Substitutional vanadium on the Sb site in rhombohedral Sb₂Te₃ was studied in r2SCAN+rVV10, where its QTAIM charge of the V atom with the defect in the -1 charge state equals 1.07 e.